Relaxed structures from a DFT study of the aqueous cleavage of the Zr-N bond of ZrF3-NH2 (a cluster model of the oxidised surface of a nitride of Zr) by H2O2 (keeping its O-O bond); 3 further explicit waters

They can include metastable forms and fragments. Learned potentials proposed many of the starting structures.

The reactants' complex (3 F, 10 H, 1 N, 5 O and 1 Zr atoms, singlet), relaxed in B3LYP-D4 in a continuum of water:
20
pbc="F F F"
F 2.401 1.201 -0.88
Zr 0.47 1.133 -0.4
F -1.395 0.334 -0.298
F 0.724 1.06 1.598
N 0.148 0.789 -2.717
O -0.701 -2.461 1.179
O -2.028 -1.996 0.864
O -0.002 2.999 -0.628
O -0.011 -0.963 3.253
O 0.941 -1.116 -0.47
H 0.319 -0.182 -2.996
H -0.808 1.012 -3.009
H 0.77 1.37 -3.287
H -1.858 -1.135 0.406
H -0.244 3.889 -0.906
H -0.483 -1.965 2.027
H 0.249 -0.162 2.745
H -0.749 -0.68 3.815
H 0.394 -1.716 0.109
H 1.862 -1.412 -0.402

The products' complex (3 F, 10 H, 1 N, 5 O and 1 Zr atoms, singlet), relaxed in B3LYP-D4 in a continuum of water:
20
pbc="F F F"
F 1.982 0.434 3.391
Zr 1.714 -0.008 1.436
F 3.684 -0.264 1.263
F 0.33 1.465 1.362
N -1.82 -1.398 -0.023
O 0.841 -1.642 0.538
O 0.822 -1.731 2.026
O -0.057 0.757 -2.308
O -1.779 1.436 -0.285
O 2.039 0.749 -0.695
H -0.785 -1.528 0.171
H -2.011 -0.379 -0.115
H -2.076 -1.876 -0.893
H -2.374 -1.787 0.747
H 1.262 0.735 -1.334
H -0.29 -0.145 -2.581
H -1.084 1.609 0.389
H -2.418 2.162 -0.225
H -0.776 1.032 -1.691
H 2.797 0.38 -1.174

An intermediate (3 F, 10 H, 1 N, 5 O and 1 Zr atoms, singlet), relaxed in B3LYP-D4 in a continuum of water:
20
pbc="F F F"
F -1.108 -2.411 1.932
Zr 0.049 -1.036 1.041
F 1.606 -1.294 2.253
F -1.518 -0.073 0.192
N 1.041 1.099 0.674
O 0.366 -2.494 -0.384
O 1.293 -1.422 -0.757
O -1.235 1.472 -2
O -0.716 0.232 2.896
O 0.403 -0.459 -2.951
H 2.063 1.07 0.743
H 0.822 1.473 -0.254
H 0.932 -1.038 -1.645
H 0.722 1.796 1.353
H -1.464 0.978 -1.182
H -2.072 1.586 -2.475
H -1.677 0.364 2.963
H -0.435 -0.074 3.774
H 1.121 -0.066 -3.471
H -0.195 0.296 -2.702

An intermediate (3 F, 10 H, 1 N, 5 O and 1 Zr atoms, singlet), relaxed in B3LYP-D4 in a continuum of water:
20
pbc="F F F"
F 1.523 -2.291 -0.079
Zr 1.613 -0.335 -0.566
F 0.907 1.547 -0.457
F 3.279 0.015 0.461
N -0.595 -0.773 -1.323
O 0.568 -0.324 1.56
O 0.681 -1.534 2.328
O 2.263 -0.423 -2.383
O -1.931 0.233 1.58
O -1.686 2.316 -0.127
H -0.948 -0.036 -1.941
H -1.272 -0.856 -0.559
H -1.961 1.052 1.018
H 0.925 -2.181 1.627
H -0.436 -0.106 1.603
H 2.445 -0.517 -3.324
H -0.642 -1.647 -1.853
H -2.259 0.496 2.453
H -1.744 3.203 0.26
H -0.729 2.163 -0.279

The products' complex (3 F, 10 H, 1 N, 5 O and 1 Zr atoms, singlet), relaxed in B3LYP-D4 in a continuum of water:
20
pbc="F F F"
F 1.763 0.184 2.909
Zr 1.229 -0.189 0.99
F 3.087 -0.694 0.412
F -0.512 0.874 1.146
N -2.244 -1.612 -0.383
O 0.359 -1.921 0.247
O 0.548 -1.976 1.717
O 2.115 2.023 0.868
O -1.623 1.09 -1.268
O 1.018 0.446 -1.253
H -1.229 -1.784 -0.094
H -2.291 -0.688 -0.848
H -2.561 -2.344 -1.027
H -2.852 -1.607 0.443
H 0.091 0.694 -1.497
H 2.416 2.324 -0.004
H -1.421 1.274 -0.324
H -2.025 1.896 -1.625
H 2.834 2.237 1.485
H 1.297 -0.228 -1.894
